| formula | space group | system | theory | remark | calculated energy gap [eV] | observed |
|---|---|---|---|---|---|---|
| KBi2NbO6 | C2/m | - | HSE06 | - | 4.0 | - |
| orthorhombic AlCo₃Ta₂ | #65 | - | PBEsol | - | 0.0 | - |
| orthorhombic Sn₂V | #70 | - | r2SCAN | - | 0.0 | - |
| TiMo3W2PtAl | Pm | - | rMS-RPBEl | - | 0.0 | - |
| monoclinic SnPbMg₂Te₄ | #10 | - | HSE06 | - | 0.2 | - |
| 9R-RuBaO₃ | - | under uniaxial strain of +1.5% in the [11̄00] direction, other dimensions fixed | LDA | - | 0.0 | - |
| orthorhombic Hg₃CdSe₂Te₂ | #35 | cell parameters taken from MgHg₃Se₂Te₂ | r2SCAN | doubtful | 0.0 | - |
| orthorhombic CoGe₂ | #64 | - | optB88-vdW | - | 0.0 | CoGe2 (phase not stated): band gap = 0 eV (metallic, no gap) |
| hexagonal NiCaO₃ | #186 | - | r2SCAN | - | 1.7 | - |
| hexagonal In₄AuPdLa₁₂ | #189 | (0001) biaxial strain, ε = -0.75% | HSE06 | - | 0.0 | - |
| monoclinic Pb₁₀Ca₃Sr₃ | #5 | - | HSE12s | - | 0.0 | - |
| trigonal Al₂TiLa₃O₉ | #164 | (112̄0) biaxial strain, ε = -3% | PBEsol | - | 0.0 | - |